monoclinic Ga₂Al₂NP₃(010) surface in Cm, 3.7 Å thick film
functional: WC
E_vac − E_VBM: 5.91 eV

tetragonal Zr-Zn compound Zr₂Zn₃(100) surface in P4/mbm, 12.9 Å thick film
functional: v2-sregTM
density of states within about 0.2 eV of the Fermi energy: 0.597 states/eV per atom